According to RPBE//rev-vdW-DF2, the reaction RuF5* → RuF4* + F* on Ru/Si-terminated CsCl-type RuSi(110) precovered with 10.3 F per nm² (0.97 nm² cell) (remark: the surface itself rearranges; the layer rearranges into a lower form than its reference; an adsorbed state may be short-lived; the layer has a lower arrangement that the search missed; counts from the reactant's rearranged layer; the top may be too high, as its layer is in a higher form than the reactant's; the search may have missed a lower arrangement of the layer; may include a further rebuilding of the surface; the layer is metastable; no saddle was found on the path) has an energy of the proposed path's top above the adsorbed reactant of 0.12 eV.